DFT results

crystal & space group & case & theory & result \\
\hline
Ca16La7Sb8AsO48 & P1 & - & r2SCANh & static dielectric constant κ 24.6 \\
manganese cobalt nickel germanide (MnCoNiGe) & P4/nmm & - & DFT-r2SCAN & formation energy from the elements -0.30 eV per atom \\
MnAl2O4 spinel & Fd-3m & interstitial H & r2SCAN+U & volume change on inserting one H atom 1.1 Å³; net spin moment change of the simulation cell after inserting one hydrogen atom 1 μB \\
Pt6TiV3Te3Se9S8 & P3 & - & DFT-r2SCAN & formation energy from the elements -0.71 eV per atom \\
GeSi7 & R-3m & (0001) surface & DFT-r2SCAN & work function 4.64 eV \\
intermetallic Ru2Pd & P-3m1 & (0001) surface & DFT-r2SCAN & work function 4.96 eV \\
Bi6Al5IrTe6O36 & P321 & - & DFT-r2SCAN & D_calc 7.15 g/cm^3; formation energy with respect to competing phases 12 meV atom⁻¹; cohesive energy 4.57 eV per atom \\
scandium zirconium vanadium nitride (ScZr2VN4) & I4/mmm & compare: mixture & PBEsol against the same mixture relaxed again & energy above the competing phase assemblage at the GGA-PBEsol level 119 meV atom⁻¹ \\